When Zn2SnO4 (P4122) with Ce on 6.25% of the Zn sites (1.5×10²¹ cm⁻³) (periodic array of neutral dopants, site beside 4 O, at the undoped r2SCAN lattice, site symmetry 2, no spin-orbit coupling) is calculated with TASK on r2SCAN geometries (remark: not checked against measurements), the mean energy of the minority-spin Ce f level in the conduction band (above the valence band edge) is 5.67 eV, the bottom of the minority-spin Ce f level in the conduction band (above the valence band edge) is 5.30 eV, the top of the minority-spin Ce f level in the conduction band (above the valence band edge) is 6.35 eV, the filling of the minority-spin Ce f level in the conduction band is 0.0 % and the share on Ce of the minority-spin Ce f level in the conduction band is 84 %.